First-principles data

fully strained GaP epilayer on (001)-oriented silicon, P atom (bonded to 1 Si at 2.30 Å and 3 Ga at 2.36 to 2.41 Å; 1.3 Å into the GaP from the interface) in a stack
functional: PBEsol ΔSCF on HSE06 geometries
remark: atoms' shifts narrowly missed their lab check; one small model of the interface
P 2p binding energy shift relative to the average inside the GaP layer: 0.13 eV
initial-state component of the phosphorus 2p chemical shift from the mean peak position inside the GaP: 0.14 eV
final-state term of ΔE<sub>B</sub>(P 2p) relative to the mean line in the GaP interior: -0.01 eV

a-In–Ga–Zn–O with cation ratio In:Ga:Zn = 4:2:3, O atom (bonded to 1 In and 2 Zn; to 2 In and 2 Zn without the defect; 3.50 Å from the defect) at an O vacancy (charge 0; the missing O was bonded to 1 In, 1 Ga and 1 Zn; nearest metals In at 1.4 Å, Zn at 1.9 Å, Zn at 2.7 Å, Ga at 3.1 Å and In at 3.4 Å)
functional: r2SCAN
remark: not checked against measurements; a learned potential made the glass; with the core hole its sign may differ
initial-state oxygen 1s core-electron binding energy minus its mean value in the film without defects: -0.29 eV
defect-induced initial-state shift in the O 1s binding energy of the same atom: -0.34 eV

HfO2 in Pca21, Gd on Hf's site, in the growth that favours it most, with chemical potentials relative to the elements of -7.98 eV for Gd and -9.15 eV for Hf
functional: r²SCAN with HSE06 band edges + a polaron self-interaction correction
remark: the guest's 4f shell is frozen; not checked against measurements
defect formation energy ΔH<sub>D</sub>,q (q = 0, E<sub>F</sub> = E<sub>V</sub>): 2.01 eV

reaction between adsorbed Al(N(CH<sub>3</sub>)<sub>2</sub>)2 and adsorbed TiBr<sub>4</sub> yielding Al(N(CH<sub>3</sub>)<sub>2</sub>)2Br and TiBr<sub>3</sub> adsorbates on aluminum-terminated Al<sub>3</sub>Ti(110)
functional: RPBE//rev-vdW-DF2
remark: the program warned about an electronic state
E<sub>a</sub> relative to separately adsorbed reactants: 0.65 eV

the gas-phase dissociative ionization e⁻ + HfCl2(NMe2) → HfCl2⁺ + NMe2 + 2 e⁻
functional: CCSD(T)//ωB97X-D3(BJ)
remark: not checked against measurements
thermochemical reaction threshold ΔE(0 K): 11.72 eV

hexagonal Ru in #194, (30-32) facet, non-reconstructed, misoriented from (10-11), terraces capped by a narrowly spaced plane pair, second most energetically favorable edge termination at the PBEsol level, its lowest-coordination site being Ru with 6 nearest neighbors
functional: LDA on rescaled PBEsol geometries
remark: not checked against measurements
vacuum work function: 5.00 eV
expt.: Ru (hcp, P63/mmc): work function = 4.8 eV (polycrystal)

diamond cubic Si in #227, antimony–silicon defect pair (Sb<sub>Si</sub>–Si<sub>i</sub>), charge 0, spin 1/2, about Cs symmetry, nucleus: Si with 4 Si at 2.32 to 2.37 Å, 5.08 Å from the atom with the most spin, mean of 2 alike
functional: HSE06
net spin within the atom's Voronoi cell: 0.029 electrons
l = 0 projected spin population in the atom's PAW sphere: 0.005 electrons
atomic p spin population ρ<sub>p</sub> (PAW sphere): 0.011 electrons

the aqueous cleavage of the Si-O bond of Si(OSiH3)3-OH (a cluster model of SiO2) by acid hydrolysis with H3O⁺, 3 further explicit waters, etchant at 1 mol/L, associative path
functional: ωB97M-V/SMD//B3LYP-D4
remark: this method missed its lab check; probably too high, as the hydronium must stay beside the bond
relative Gibbs energy of the pre-reactive complex (25 °C, separated reactants as zero): 37.0 kJ/mol
ΔG(separated reactants → intermediate adduct) at 25 °C: 72.8 kJ/mol
Gibbs free energy of TS2 (Si–O bond cleavage) relative to the separated reactants at 25 °C: 77.3 kJ/mol
ΔG<sub>PC</sub> relative to isolated reactants (T = 25 °C): 38.6 kJ/mol

tetragonal CuAl<sub>2</sub> in #140, free-standing 1.7 nm thick (100) film, 17-layer slab, Al-terminated on both sides, outermost Al–Al interlayer spacing 1.09 Å before relaxation, transport along [001] at 300 K
functional: PBEsol on rescaled r²SCAN geometries
remark: not checked against measurements
ballistic Landauer conductance per unit width at μ − E<sub>F</sub> = -0.2 eV: 18.5 G₀/nm
ballistic Landauer conductance per unit width at μ − E<sub>F</sub> = -0.1 eV: 19.2 G₀/nm
ballistic Landauer conductance per unit width at μ − E<sub>F</sub> = +0.1 eV: 20.7 G₀/nm
ballistic Landauer conductance per unit width at μ − E<sub>F</sub> = +0.2 eV: 20.6 G₀/nm

a-In–Ga–Zn–O with cation ratio In:Ga:Zn = 3:1:2, O atom (bonded to 3 In and 1 Zn; 3.01 Å from the defect) at interstitial H (charge +1; as a hydroxyl; nearest metals In at 2.6 Å, In at 2.6 Å, In at 2.7 Å, Ga at 2.8 Å and Ga at 2.9 Å)
functional: HSE06 on r²SCAN geometries
remark: such values missed their lab check; a learned potential made the glass
C_Q (e²qQ/h) of ¹⁷O: 2.42 MHz

rhombohedral perovskite LaAlO<sub>3</sub>, interstitial platinum atom (Pt<sub>i</sub>)
functional: DD-RSH-CAM
closest platinum–oxygen distance, charge state +4: 1.83 Å
closest platinum–oxygen distance, charge state +3: 1.88 Å
closest platinum–oxygen distance, charge state +2: 1.98 Å
closest platinum–oxygen distance, charge state 0: 1.91 Å

gaseous GeCl3(NSi2H6)⁻, doublet, anion of: trichloro(disilylamino)germane
functional: ωB97X-D3(BJ)
zero-point energy correction: 1.675 eV

solid In(iPr-guan)3, molecular crystal, space group P-1, Z = 2 in the primitive cell
functional: r²SCAN-D4//rev-vdW-DF2
remark: the same calculation in rev-vdW-DF2 missed its lab check on differences between like compounds
magnitude of the static lattice energy (vibrations neglected): 133.3 kJ/mol
enthalpy of sublimation at 298 K: 129.6 kJ/mol
dispersion component (D4) of the static energy of sublimation: 100.1 kJ/mol

vdW bilayer with a MoSe<sub>2</sub> lower layer and a WSSe upper layer (inner Se, central W, outer S) stacked AbA CaC, stacking sequence read from the bottom up, capital letters denote anions, lattice-matched by strain
functional: optB86b-vdW
remark: not checked against measurements
vacuum-aligned VBM (upper-side vacuum): -5.846 eV
CBM energy referenced to the top-surface vacuum level: -4.632 eV

Mo3Al2C in P4132, r2SCAN structure
functional: LAK
ballistic-limit conductance per cross-sectional area, current crossing the (001) plane: 0.320 ×10¹⁵ S/m²
ballistic-limit conductance per cross-sectional area, current crossing the (110) plane: 0.306 ×10¹⁵ S/m²
ballistic-limit conductance per cross-sectional area, current crossing the (111) plane: 0.311 ×10¹⁵ S/m²

La,Sc-codoped m-HfO<sub>2</sub> (P21/c), 3.12% La and 3.12% Sc per cation site, compensating V_O on 1.56% of O sites, cell and ions relaxed to zero stress, single Hf<sub>30</sub>LaScO<sub>63</sub> SQS cell
functional: HSE06
average clamped static dielectric constant: 17.5
lowest principal clamped static permittivity ε^S: 15.0
intermediate principal value of the clamped static dielectric tensor: 18.1
maximum principal static dielectric constant, strain-clamped: 19.2

a-InGaZnO<sub>4</sub> at a low density of 5.24 g/cm³, O atom (neighbours Zn at 2.00 Å (which has 4 O), In at 2.05 Å (5 O), In at 2.14 Å (5 O), Zn at 2.18 Å (4 O)), quenched structure 8, no defects
functional: r²SCAN ΔSCF
remark: not checked against measurements; a learned potential made the glass
ΔBE(O 1s) relative to the O mean in the defect-free film: -0.12 eV

clean (101)-oriented anatase-type TiO<sub>2</sub> surface, surface Ti atom (bonded to 6 O, and to F of the adsorbate; 1.5 Å below the adsorbate-free surface's top heavy atom) beside reacted F2 (split into 2 × F (on Ti)), adsorption density 0.86 nm⁻²
functional: PBEsol ΔSCF on r²SCAN+rVV10 geometries
remark: its lab check passed, but had no case like this; other products may be lower; less sure for a transition metal in a compound
titanium 2p3/2 core-electron binding energy shift (ΔCEBE) from the same level in the substrate: 0.27 eV

amorphous Si2N2O with 1.7 NH2, 3.4 OH and 3.4 NH per nm², reaction NH2* + aniline → NHPh* + NH3 (surface group's replacement), 1.18 nm² cell
functional: rev-vdW-DF2//r²SCAN+rVV10
remark: not checked against measurements; its edge-sharing tetrahedra may be unusually reactive; one patch of a glass that a learned potential made
reaction energy with reactants and products at infinite separation: -0.20 eV
energy of reaction with all products still adsorbed, relative to the isolated reactants: -0.59 eV
E<sub>des</sub> of the gas-phase product: 0.39 eV

α-SnO, interstitial gold atom (Au<sub>i</sub>), under the most favourable growth conditions for the dopant, Δμ_Au = -0.32 eV relative to the elemental phase
functional: r²SCAN+rVV10 with HSE06 band edges
remark: an unsure finite-size correction; a lower state may be missing; the defect may not keep this charge in a larger cell; not checked against measurements
defect formation energy ΔH<sub>D</sub>,q (q = +2, E<sub>F</sub> = E<sub>V</sub>): 2.68 eV

amorphous oxide of Ga and Zn in the atomic ratio 1:5, O atom (neighbours Ga at 1.89 Å (which has 4 O), Zn at 1.89 Å (3 O), Zn at 2.01 Å (4 O), Zn at 2.06 Å (4 O)), quenched structure 2, no defects
functional: r²SCAN ΔSCF
remark: not checked against measurements; a learned potential made the glass
ΔBE(O 1s) relative to the O mean in the defect-free film: 0.69 eV

Si substituting for Co at the coincidence interface of Si-terminated CoSi2(111) with Si-terminated 3C-SiC(111), one antisite in an interface area of 1.10 nm², surface-cell ratio 9:13, relative rotation 13.9°, mismatch accommodated in SiC (1.5%, 1.5%)
functional: PBEsol
remark: the same calculation in r2SCAN missed its lab check; an idealized interface, with no sites tried inside the SiC
ΔW<sub>sep</sub> per antisite (Rice–Wang), antisite on the CoSi<sub>2</sub> fracture surface, negative if embrittling: -1.38 eV

CH<sub>3</sub>C(C)(CH<sub>3</sub>)NH<sub>2</sub>* on Co(0001)
functional: rev-vdW-DF2
adsorbate net charge from Bader charge analysis: -0.37 e
change in work function due to adsorption of one adsorbate per 0.85 nm²: -1.32 eV
highest harmonic vibrational frequency of the adsorbate: 3434 cm-1

reaction Pt(CH3)(Cp)* → Pt(CH3)* + (Cp)* on Si-terminated PtSi(011) (axes b < a < c)
functional: harmonic transition-state theory on r²SCAN+rVV10//rev-vdW-DF2
remark: the same calculation in rev-vdW-DF2 missed its lab check on barriers
log10 of the reverse rate constant in s⁻¹ at 300 °C, per site at unit coverages: 5.9